Task: estimate the scalar-relativistic PBE0 result for the nitrogen–calcium neutral-atom pair in isolation (most stable electronic state found, E = 0 for the dissociated atoms) (remark: not checked against measurements).
Answer: interaction energy (0.9 Å apart) 39.15 eV, interaction energy (1 Å apart) 22.44 eV, interaction energy (1.1 Å apart) 13.02 eV, interaction energy (1.2 Å apart) 7.559 eV, interaction energy (1.3 Å apart) 4.196 eV and interaction energy (1.4 Å apart) 1.956 eV

Task: estimate the PBEsol at r2SCAN's lattice result for a pair made of an aluminum atom occupying an indium lattice site and a hydrogen interstitial ($\mathrm{Al_{In}}$–$\mathrm{H_{i}}$) in cubic indium oxide (charge +1, C1 symmetry, local vibrational mode: the highest of 4, mainly a stretch of O-H) (remark: rough, as the stretch pulls hard on its neighbours).
Answer: harmonic wavenumber 3185 cm-1

Q: What does HSE06-D3(BJ)//r2SCAN+rVV10 with a CCSD(T) cluster correction give for the reaction SiH4(g) + Cl* → H* + SiH3Cl(g) (exchange with a surface group; the two bonds swap partners) at a surface Ge atom on chlorine-terminated Ge(111) surface (in-plane supercell area 1.25 nm²) (remark: not checked against measurements)?
A: The activation barrier (from the adsorbed state) is 2.05 eV, the transition-state energy (relative to the separated reactants) is 1.88 eV, the reverse barrier (from the adsorbed products) is 2.43 eV and the overall barrier (largest rise from any state to a later one, desorption included) is 2.05 eV.

Q: What does LAK + Boltzmann transport with a constant relaxation time give for ScRhGe (Pnma) (r2SCAN-optimized geometry with lattice parameters b < a < c) (remark: the same calculation in r2SCAN missed its lab check on Hall coefficients for a constant mean free path; the mean Hall coefficient's sign depends on the scattering that is assumed)?
A: The ordinary weak-field Hall coefficient at 295 K (negative if electron-like) (field along a) is 4.50 ×10⁻¹⁰ m³/C, the ordinary weak-field Hall coefficient at 295 K (negative if electron-like) (field along b) is 2.62 ×10⁻¹⁰ m³/C, the ordinary weak-field Hall coefficient at 295 K (negative if electron-like) (field along c) is -3.48 ×10⁻¹⁰ m³/C and the ordinary weak-field Hall coefficient at 295 K (negative if electron-like) (averaged over directions) is 1.21 ×10⁻¹⁰ m³/C.

Q: What does r2SCAN-D4//PBE0-D3(BJ) give for the gas-phase reaction CoCp(chd) + H2 → CoH(chd) + CpH (chd: 1,3-cyclohexadiene) (remark: not checked against measurements)?
A: The reaction enthalpy at 298 K is 237.8 kJ/mol.

Task: estimate the ωB97M-V//ωB97X-D3(BJ) result for the gas-phase dissociative electron attachment e⁻ + GeMeBr3 → GeBr3⁻ + CH3 (remark: not checked against measurements).
Answer: thermochemical threshold energy at 0 K -0.69 eV

Task: estimate the rev-vdW-DF2//PBE0-D3(BJ) result for the gas-phase reaction cyclo[C(CH3)CH2CH2CH2CH] → cyclo[C(CH3)CHCH2CH2CH] + H (remark: not checked against measurements).
Answer: reaction enthalpy at 298 K 345.2 kJ/mol

Q: What does DFT-LDA give for titanium-doped ZrO$_{2}$ in the polar Pca2_1 phase, Ti on 25% of cation sites (fully relaxed (zero stress), one Zr$_{24}$Ti$_{8}$O$_{64}$ SQS realization, single ferroelectric domain, Voigt axes 1 ∥ long lattice vector and 3 ∥ P counted from fluorite) (remark: not checked against measurements; uncertain, as one strain is very soft)?
A: The piezoelectric constant d31 is -6.2 pm/V, the piezoelectric constant d32 is -3.6 pm/V, the piezoelectric constant d15 is -7.5 pm/V and the piezoelectric constant d24 is 13.3 pm/V.

Task: estimate the transition-state theory on optB88-vdW//r2SCAN+rVV10 result for bis(cyclopentadienyl)cobalt adsorbed on bare Cu(111) (0.88 nm² cell, gas at 10 Pa) (remark: not checked against measurements).
Answer: log10 of the equilibrium fractional coverage by the intact molecule, ignoring reactions (250 °C) -3.0

Q: What does optB86b-vdW on r2SCAN geometries give for Sn on N's site in TiAlN2 (I41/amd) (an ordered alloy) (remark: not checked against measurements)?
A: The solution energy (against bulk Sn and N2) is 13.22 eV.

Q: What does HSE06 on r2SCAN geometries give for germanium (space group Fd-3m) substitutionally doped with tin to 3.4×10²⁰ atoms/cm³ (0.781 atomic percent) (neutral dopants in a periodic supercell, undoped r2SCAN lattice parameters, without SOC, CBM taken at L) (remark: not checked against measurements; other states lie between the host-like edges)?
A: The computed gap between the doped cell's filled and empty bands (at the sampled k-points) is 0.683 eV.

Task: estimate the hybrid DFT (HSE06) result for tetragonal (P42/nmc) HfO$_{2}$ co-doped with 3.12 at.% Al and 3.12 at.% Nb (cation basis) (σ = 0, single SQS configuration, Hf$_{30}$AlNbO$_{64}$) (remark: the same calculation in r2SCAN+rVV10 missed its lab check; the tetragonal cell is distorted, and is tetragonal only on average; the cell is held, and may deform if free; functionals disagree widely).
Answer: mean static permittivity (at fixed strain) 22.6, lowest principal static permittivity (at fixed strain) 15.8, middle principal static permittivity (at fixed strain) 25.0 and highest principal static permittivity (at fixed strain) 27.0

Task: estimate the DFT (r2SCAN) result for an In atom (bonded to 6 O; 3.83 Å from the defect) at interstitial H (charge -1; as H on metal; nearest metals Zn at 1.7 Å, Ga at 1.9 Å, In at 3.0 Å, In at 3.3 Å and Zn at 3.4 Å) in amorphous InGaZnO4 (remark: not checked against measurements; a learned potential made the glass; usually not the lowest form at this charge; without the cell's charged background, about 0.2 eV higher per unit of positive charge; with the core hole its sign may differ).
Answer: initial-state In 1s binding-energy shift (relative to its element's mean in the defect-free film) -0.14 eV and initial-state In 1s binding-energy shift (relative to the same atom without the defect) -0.10 eV

Task: estimate the r2SCAN+rVV10//rev-vdW-DF2 result for the reaction CH2C* → CH2* + C* on Ru(0001) (remark: not checked against measurements).
Answer: reaction energy (each species adsorbed separately) 0.07 eV

Q: What does ωB97X-D3(BJ) give for the SiHF$_{3}$ + H → SiF$_{3}$ + H$_{2}$ abstraction transition state in the gas phase (on the doublet potential energy surface)?
A: The Si-H distance (breaking bond) is 1.65 Å, the Si-H Mayer bond order (breaking bond) is 0.64, the H-H distance (forming bond) is 1.04 Å and the H-H Mayer bond order (forming bond) is 0.33.

Q: What does DFT (PBEsol) give for a single nitrogen atom on the (110) face of tungsten (remark: the same calculation in r2SCAN+rVV10 missed its lab check on barriers)?
A: The hopping diffusion barrier in the easiest direction is 0.714 eV.

Q: What does rev-vdW-DF2 give for the elementary step *HI → *H + *I on the Si-terminated (10$\bar{1}$2) surface of NbSi$_{2}$ (remark: this method missed its lab check; the surface itself rearranges)?
A: The activation barrier from the adsorbed reactant is 0.11 eV and the energy of the transition state relative to the gas-phase reactant is -0.27 eV.

Q: What does rev-vdW-DF2 give for SiBr$_{3}$/Mo(111)?
A: The net Bader charge on the adsorbate is -0.71 e, the work function change on adsorption (one adsorbate per 1.2 nm²) is 0.02 eV and the highest harmonic wavenumber of the adsorbate is 370 cm-1.

Q: What does rev-vdW-DF2//r2SCAN+rVV10 give for initially clean AlN(10$\bar{1}$0) with 4.3 adsorbed HBr molecules per nm² (0.93 nm² slab cell)?
A: The shift of the vacuum level from the unmodified surface (against the potential deep in the slab) is 1.40 eV.

Task: estimate the ωB97M-V//r2SCAN+rVV10 result for the reaction Hf* + F* + Al(CH3)3(g) → Hf(CH3)* + AlF(CH3)2(g) at a top Hf atom (originally bonded to already come out onto the surface, 6.3 Å from its site, and has 6 F) on fluorinated ($\bar{1}$11)-oriented slab of monoclinic HfO$_{2}$ with 18.3 × 10¹⁴ fluorine atoms per cm² (with surface reconstruction, 1.31 nm² surface cell) (remark: not checked against measurements; the surface has many rebuilt forms, and lower ones may exist; the surface is metastable, as it has a lower form).
Answer: reaction energy of the ligand's uptake 0.20 eV

Task: estimate the r2SCAN+rVV10 result for the reaction [C5H9O2]* + Ru(tmm)(CO)3 → [C5H9O2]Ru(tmm)(CO)2* + CO (Ru(tmm)(CO)3 = tricarbonyl(trimethylenemethane)ruthenium) at a full inhibitor layer of pivalic acid (bound by tBuCOOH + OH* → C5H9O2* + H2O; 2.8 per nm²) on a-SiO$_{2}$ (4.1 OH/nm²) (in-plane cell area 1.45 nm²) (remark: an unconfirmed saddle; one patch of a glass that a learned potential made; the slab has a lower form).
Answer: Bader charge of the reacting O atom at the transition state -1.24 e, Bader charge of the reacting Ru atom at the transition state 0.88 e and Bader charge of the reacting C atom at the transition state 1.15 e

Q: What does r2SCAN with HSE06 band edges give for a substitutional gadolinium impurity (GdC) in diamond (carbon) (remark: this method missed its lab check)?
A: The highest stable charge is 2 e and the lowest stable charge is -1 e.

Task: estimate the r2SCAN+rVV10 result for the reaction Cl* + H* → HCl(g) (recombinative desorption) at neighbouring atoms of two dimers in one row (Si-Cl and Si-H) on otherwise clean Si(001)-2×1, with one Sb atom as the first atom's partner in its dimer (2.36 nm² cell) (remark: the saddle may be that of another motion).
Answer: Cl-H distance at the transition state (a bond that the reaction forms) 1.34 Å, Si-H distance at the transition state (a bond that the reaction breaks) 2.25 Å, Si-Cl distance at the transition state (a bond that the reaction breaks) 3.36 Å and lower bound on the transition state's imaginary frequency 46 cm-1

Q: What does DFT (r2SCAN) give for wurtzite GaN co-doped with Ca (16.7% of cation sites) and Sn (16.7% of cation sites) (σ = 0, single SQS configuration, Ga$_{32}$Ca$_{8}$Sn$_{8}$N$_{48}$) (remark: not checked against measurements)?
A: The longitudinal sound speed along c at open circuit is 6.84 km/s.